Sc-substituted wurtzite GaN (29.2% cation-site substitution), zero stress, single Ga₃₄Sc₁₄N₄₈ SQS, homogeneous polarization switching via the nonpolar h-BN-like phase | DFT-PBEsol (remark: not checked against measurements) | activation barrier for ferroelectric switching: 215.6 meV per formula unit | E_reversed − E_initial (dopants fixed in place): 1.0 meV per formula unit
amorphous Si₃₆O₇₅H₆ cell representing SiO₂ with one OH per six silicon atoms, one Ne atom, in a ring of 13 Si and 13 O atoms at the bottleneck of a single cell, with a closest contact of 2.26 Å (Ne–H), centered 1.86 Å from the nearest atom in the unperturbed amorphous structure | r2SCAN+rVV10 (remark: the glass is a bond-switching model; the top is approximate, as no saddle converged) | distance covered in the barrier-crossing hop: 3.4 angstrom | maximum host-atom displacement between the endpoints of the migration step: 0.6 angstrom | single-hop migration barrier from the shallower site (coarser settings): 0.02 eV | migration energy E_m for that individual jump from its deeper side, computed with coarser settings: 0.25 eV
wz-ZnO:Li,B with 16.7% Li and 16.7% B as percentages of all cation sites, stress-free, Zn₃₂Li₈B₈O₄₈ SQS supercell, one configuration | DFT (LDA) (remark: not checked against measurements) | unit-cell parameter a: 3.093 angstrom | lattice constant c: 4.942 angstrom
gas-phase dissociative electron attachment e⁻ + Si(NMe2)2(NEtMe) → Si(NMe2)2 + NEtMe⁻ | B2GP-PLYP-D3(BJ)//ωB97X-D3(BJ) (remark: not checked against measurements) | thermodynamic threshold (T = 0 K): 1.43 eV
rutile TiO2, (101) film clamped to the lattice of MoO2, space group P1 | DFT-PBEsol (remark: not checked against measurements) | strain energy E_strain relative to the zero-stress cell: 83.5 meV per formula unit | average in-plane normal stress (positive in tension): 9.2 GPa | strain applied to the film plane via the basal-plane lattice parameter (tension positive): 5.49 % | in-plane strain imposed via lattice parameter c (positive = tensile): -5.65 %
(0001)-oriented 4H-SiC in which every outermost silicon atom carries one hydrogen atom, etch step (*C)3SiH + HF(g) → (*C)3SiF + H2(g) (HF replacing H), 0.98 nm² slab model | HSE06-D3(BJ)//r2SCAN+rVV10 with a ωB97M-V cluster correction (remark: r2SCAN+rVV10 missed its lab check on barriers; on the hexagonally stacked one of this polytype's two terraces) | activation energy from the adsorbed state: 1.62 eV | ΔE_TS vs. isolated reactants: 1.53 eV | E(TS) − E(adsorbed products): 2.86 eV
bare Ru(0001) slab, reaction [C4H9S]* + Hf(NO3)4 → NO3* + [C4H9S]Hf(NO3)3 at a full inhibitor layer of butanethiol (bound by BuSH → C4H9S* + ½ H2; 5.7 per nm²), less one molecule per cell,, 1.57 nm² supercell, gas pressure 10 Pa | transition-state theory on r2SCAN+rVV10 (remark: not checked against measurements; from a constrained structure, not a true saddle; the adsorbed precursor is ionized, so this holds only at about one per cell; the top may be a constrained point on the way into the layer; with estimated vibrations) | log₁₀ of the net reaction rate per surface site (s⁻¹) at 150 °C, side reactions ignored: -17.7 | log₁₀ of the net reaction rate per surface site (s⁻¹) at 250 °C, side reactions ignored: -13.3 | log₁₀ of the net reaction rate per surface site (s⁻¹) at 350 °C, side reactions ignored: -10.4
Ge (space group Fd3̄m), He_i at the (111) ESF, net charge 0 e | PBEsol on rescaled r2SCAN geometries (VASP) (remark: not checked against measurements) | segregation energy at the most favorable site in or next to the fault (negative if bound): -0.246 eV
reaction H₂O* + Cl* → HCl* + OH* on the Al/Ni-terminated NiAl(110) surface | harmonic transition-state theory on rev-vdW-DF2 (remark: this method missed its lab check on barriers) | lg(k_rev/s⁻¹) at 300 °C, site-normalised, unit coverages: 11.2
rutile SnO₂ (space group P4₂/mnm), silicon on the tin site (Si_Sn), charge q = 0, n_def = 1×10²⁰ cm⁻³ | HSE06 (partly with r2SCAN force constants) + T-matrix and Boltzmann transport (remark: the same calculation in r2SCAN missed its lab check) | mode-averaged phonon scattering rate at 1.5 THz due solely to defect-induced mass disorder: 0.41 ns⁻¹ | mode-averaged phonon scattering rate at 2 THz due solely to defect-induced mass disorder: 1.3 ns⁻¹ | mode-averaged phonon scattering rate at 3 THz due solely to defect-induced mass disorder: 7.3 ns⁻¹ | mode-averaged phonon scattering rate at 4 THz due solely to defect-induced mass disorder: 26 ns⁻¹ | mode-averaged phonon scattering rate at 6 THz due solely to defect-induced mass disorder: 58 ns⁻¹ | mode-averaged phonon scattering rate at 8 THz due solely to defect-induced mass disorder: 33 ns⁻¹
amorphous InGaZnO_x (In/Ga/Zn molar ratio 1/1/4), O atom (bonded to 1 Ga and 3 Zn; 2.62 Å from the defect) at an O vacancy (charge 0; the missing O was bonded to 1 Ga and 3 Zn; nearest metals Zn at 1.5 Å, Ga at 1.6 Å, Zn at 2.2 Å, Zn at 2.6 Å and Zn at 2.8 Å) | HSE06 on r2SCAN geometries (remark: such values missed their lab check; a learned potential made the glass; includes a lasting rearrangement of the glass) | NQCC C_Q for ¹⁷O: -3.86 MHz
Mo(111) with adsorbed MoOF | rev-vdW-DF2 | shortest bond from adsorbate Mo to surface Mo: 2.52 angstrom | smallest bond length between F of the adsorbate and Mo of the surface: 2.15 angstrom | smallest bond length between O of the adsorbate and Mo of the surface: 2.07 angstrom | intra-adsorbate Mo–F bond length: 2.05 angstrom | intra-adsorbate Mo–O bond length: 1.95 angstrom
gas-phase reaction MoH2Cp2 + Si(OH)2(OSiH3)2 → MoH(OSi(OH)(OSiH3)2)Cp2 + H2, second reactant: a molecular model of a geminal silanol; surface modeled: silica | transition-state theory with Eckart tunneling on PBE0-D3(BJ)//ωB97X-D3(BJ) (remark: not checked against measurements) | log₁₀ of the rate coefficient in cm³ molecule⁻¹ s⁻¹ at 100 °C in the high-pressure limit: -38.0 | log₁₀ of the rate coefficient in cm³ molecule⁻¹ s⁻¹ at 200 °C in the high-pressure limit: -33.4 | log₁₀ of the rate coefficient in cm³ molecule⁻¹ s⁻¹ at 300 °C in the high-pressure limit: -30.4 | log₁₀ of the rate coefficient in cm³ molecule⁻¹ s⁻¹ at 400 °C in the high-pressure limit: -28.2
Ti5Si3 (space group P63/mcm), jump of one host Ti atom into a neighboring Ti vacancy, 2.56 Å jump with fractional vector 0, 0, 0.5, from the 4d Ti site to an equivalent one | DFT-PBEsol (remark: not checked against measurements; not relaxed in its magnetic state) | migration barrier: 1.58 eV
product complex for the gas-phase ligand-exchange reaction In(CH₃)₃ + AlCl₃ → In(CH₃)₂Cl + Al(CH₃)Cl₂, singlet state | ωB97X-D3(BJ) | entropy change from the isolated reactants at 298 K and 1 bar: -169.8 J/(mol K) | length of the additional In-Cl bond between the two reactants: 2.59 angstrom | Mayer bond order for the additional inter-reactant In-Cl bond: 0.41 | Σq_Hirshfeld (atoms of reactant 1): 0.14 e
free pair of neutral potassium and scandium atoms, collision treated classically, repulsive wall only, lowest state found, as a function of relative translational energy | scalar-relativistic r2SCAN (remark: not checked against measurements) | momentum-transfer cross section at 100 eV: 3.59 Å² | momentum-transfer cross section at 300 eV: 2.00 Å² | momentum-transfer cross section at 1000 eV: 0.955 Å² | momentum-transfer cross section at 3000 eV: 0.425 Å²
a-InGaZnO₄ (cooling rate 270 K/ps), O atom (bonded to 1 In and 2 Ga at 1.90 to 2.08 Å), pristine structure from quench run 4 | LAK on r2SCAN geometries (remark: such values missed their lab check; a learned potential made the glass) | NQCC C_Q for ¹⁷O: 4.66 MHz
a-HfO₂ with an OH site density of 6.7 sites/nm², reaction [C2H5O]* + Ru(tmm)(CO)3 → [C2H5O]Ru(tmm)(CO)2* + CO (Ru(tmm)(CO)3 = tricarbonyl(trimethylenemethane)ruthenium) at a full inhibitor layer of ethanol (bound by EtOH + OH* → C2H5O* + H2O; 5.9 per nm²), less one molecule per cell,, slab cell with a surface area of 1.19 nm² | r2SCAN+rVV10 (remark: not checked against measurements; one patch of a glass that a learned potential made) | ΔE_rxn (separated reactants → adsorbed products): 1.60 eV | reaction energy between isolated reactants and isolated products: 2.00 eV
a-Ga₂O₃, Ga atom (with a share of the trapped electrons; neighbours O at 1.85, 1.93 and 1.99 Å; nearest metal Ga at 2.47 Å; 1.46 Å from the defect) at an O vacancy holding one H (charge -1; as H on metal; the missing O was bonded to 4 Ga; nearest metals Ga at 1.2 Å, Ga at 1.5 Å, Ga at 3.2 Å, Ga at 3.4 Å and Ga at 3.4 Å) | LAK ΔSCF on r2SCAN geometries (remark: not checked against measurements; a learned potential made the glass; metals trap two of the electrons, and in HSE06 such forms are almost never as stable as charge +1; without the cell's charged background, about 0.2 eV higher per unit of positive charge) | Ga 2p binding energy relative to the average for gallium in the defect-free film: -0.14 eV
gas-phase reaction GaCl2(OtBu) → GaCl2 + OtBu | a collision-limit estimate on r2SCAN-D4//PBE0-D3(BJ) (remark: not checked against measurements) | upper-limit estimate of log10(k_∞ / s⁻¹) at T = 200 °C: -18.1 | upper-limit estimate of log10(k_∞ / s⁻¹) at T = 300 °C: -11.5 | upper-limit estimate of log10(k_∞ / s⁻¹) at T = 400 °C: -6.8
reaction 3 Rh(acac)(CO)2(g) + 2 Si2H6(g) → Rh3Si4(s) + 3 CH3CCH(g) + 3 CH2CO(g) + 6 CO(g) + 9/2 H2(g) + 3 H2O(g), acac: acetylacetonate | ωB97M(2) with measured sublimation enthalpies and rev-vdW-DF2's formation energy of the solid (remark: the same calculation in ωB97M-V missed its lab check) | ΔH_rxn(298 K): 4.65 eV
La2Ir3Ge5 (space group Ibam), r2SCAN structure, axes c < a < b | HSE06 + Boltzmann transport with a constant mean free path (remark: the same calculation in r2SCAN missed its lab check) | apparent charge-carrier density from the modulus of the mean Hall constant at 295 K: 3.25 ×10²² cm⁻³ | 295 K Hall mobility per nm of MFP: 0.574 cm²/Vs
the gas-phase dissociative electron attachment e⁻ + GaMe2(CF3) → GaMe2⁻ + CF3 | ωB97M-V//ωB97X-D3(BJ) (remark: not checked against measurements) | thermodynamic threshold (T = 0 K): 2.38 eV
a-SiO₂ with an OH site density of 4.1 sites/nm², reaction [C4H9O3P]H* + HfCl4 → [C4H9O3P]HfCl3* + HCl at a full inhibitor layer of butylphosphonic acid (bound by BuPO3H2 + OH* → PC4H10O3* + H2O; 3.4 per nm²), slab cell with a surface area of 1.45 nm² | HSE06-D3(BJ)//r2SCAN+rVV10 (remark: not checked against measurements; a chelated product may be lower; one patch of a glass that a learned potential made; the slab has a lower form) | ΔE_rxn (separated reactants → adsorbed products): -1.19 eV
β-Si₃N₄(0001) termination carrying 6.0 NH₂ + 6.0 NH per nm², F atom (bonded to Hf; accepting an H bond from N; one of 2 alike) of intact adsorbed HfF4, coverage 0.67 × 10¹⁴ cm⁻² | PBEsol ΔSCF on r2SCAN+rVV10 geometries (remark: not checked against measurements) | E_B(F 1s) − E_B(F 1s, F bonded to Hf in HfF₄ gas): -3.82 eV
amorphous In-Ga-Zn oxide (In:Ga:Zn = 3:1:1), O atom (neighbours In at 2.12 Å (which has 6 O), In at 2.19 Å (5 O), In at 2.20 Å (6 O), In at 2.25 Å (6 O)), defect-free, quenched sample 3 | r2SCAN ΔSCF (remark: not checked against measurements; a learned potential made the glass) | O 1s binding energy relative to the average for oxygen in the defect-free film: -0.03 eV
polar orthorhombic (Pca21) HfO₂ with Si on 6.25% of the cation sites, (001)-oriented film, ε = -3% (biaxial), one Hf₃₀Si₂O₆₄ special quasirandom structure, monodomain, x1 along the long cell axis, x3 along P referenced to fluorite | DFT-r2SCAN (remark: not checked against measurements; functionals disagree widely) | piezoelectric stress constant e33: 0.26 C m⁻²
gas-phase reaction Ru(CO)3 → Ru(CO)2 + CO | a collision-limit estimate on ωB97M(2)//PBE0-D3(BJ) (remark: not checked against measurements; a ground state's spin is unsure) | upper-limit estimate of log10(k_∞ / s⁻¹) at T = 200 °C: -0.4 | upper-limit estimate of log10(k_∞ / s⁻¹) at T = 300 °C: 2.7 | upper-limit estimate of log10(k_∞ / s⁻¹) at T = 400 °C: 4.9
Al₃Ru₂ (space group I4/mmm), aluminum self-interstitial (Alᵢ) | RPBE + transition-state theory with r2SCAN vibrations (remark: the same calculation in r2SCAN missed its lab check on diffusion in compounds; the barrier is too low for transition-state theory; uses lower magnetic states in which it wasn't relaxed) | base-10 logarithm of the point-defect diffusivity (cm²/s) at 300 °C for migration within the basal plane: -3.5
substitutional nitrogen pair on neighboring S sites in opposite sublayers of substrate-free monolayer MoS₂ (2H phase) | r2SCAN+rVV10 (remark: not checked against measurements) | E_bind (positive if bound) for neutral defects: 0.34 eV
gas-phase electron-impact dissociative ionization IrCl₃(OH) + e⁻ → OH⁺ + IrCl₃ + 2e⁻ | ωB97M-V//ωB97X-D3(BJ) (remark: not checked against measurements) | thermodynamic threshold (T = 0 K): 15.36 eV
gaseous TiF4(OH2), name: aquatetrafluorotitanium | PBE0-D3(BJ)//ωB97X-D3(BJ) (remark: not checked against measurements; DFT may falsely share the charge between the ion's pieces) | adiabatic ionisation potential (AIP) for forming the cation as weakly bound fragments: 11.62 eV